Calculated properties

Formula & Symmetry & Case & Functional & Remark & Result \\
\hline
Cd3Zn4SSe6 & Cm & - & CAM-B3LYP & - & theoretical E_gap 4.58 eV \\
HfPbS3 & R-3, #148 & in the BaHfS3 lattice & r2SCAN & - & median optical transition energy E_med 4.230 eV \\
In6NiCo & P4/mmm, #123 & - & PET-OMat-S (machine-learned potential) & - & mean atomic volume 21.5 Å³ per atom \\
Mo2WTe6 & C2/m, #12 & +1.2% biaxial strain parallel to (001) & HSE06 & doubtful: the average over energy may be far from the value at the Fermi level itself, and can even change the other way & near-Fermi-level density of states (DOS, window half-width ≈ 0.2 eV) 0.464 states/eV per atom \\
Al4Ni2CoW & P4/mmm, #123 & - & HSEsol & - & theoretical E_gap 0.00 eV \\
KBaP & F-43m & - & HSE06 & - & mean atomic volume 37.0 Å³ per atom \\
In4HfSc & F-43m, #216 & - & HSE06 & - & theoretical E_gap 0.00 eV \\
ZnBaC2O6 & R-3m, #166 & - & HISS & - & theoretical Eg^dir 6.299 eV \\
C14H18Br2At2N2 & P-1, #2 & +1.5% strain along [100], no Poisson relaxation & PET-MAD-S 1.6 (machine-learned potential) & - & strain-induced change in total energy 0.093 meV per atom; uniaxial stress σ (positive in tension) 0.087 GPa \\
Ga2LaSb & P4/mmm, #123 & - & r2SCAN+SOC & - & near-Fermi-level density of states (DOS, window half-width ≈ 0.2 eV) 0.371 states/eV per atom \\
Cu2CrS4 & I-42m & - & r2SCAN+rVV10 & - & conduction-band effective mass 1.56 m0 \\
AlCuRu2 & P4/mmm, #123 & - & PBEsol & - & elastic stiffness constant C13 194.6 GPa; elastic stiffness constant C33 306.9 GPa; elastic stiffness constant C44 173.4 GPa; VRH Poisson's ratio 0.295; longitudinal sound velocity vl (polycrystalline) 6.322 km s⁻¹; vt (polycrystal) 3.406 km s⁻¹ \\